DFT results

formula; system; functional; remark; adsorption energy E_ads (negative = exothermic) [eV]
CF2 over Mo(110) half covered by a (2×1) O adlayer in threefold hollows; coverage 0.89 per nm², intact; rev-vdW-DF2; not checked against measurements; -2.16